Ni3Pt4Cu (P4/mmm, tetragonal)
functional: SevenNet-l3i5 (machine-learned potential)
volume: 13.3 Å³/atom

Ba3ScBi2O9 (P-3m1, trigonal)
functional: r²SCAN
volume: 15.5 Å³/atom

Sn3Pb2Si3 (P3m1, trigonal), at 1 GPa
functional: HSE06
volume: 29.7 Å³/atom

Y2CBrCl (Cm, monoclinic), Cm order
functional: PET-OMAD-S+D3(BJ) (machine-learned potential)
volume: 21.2 Å³/atom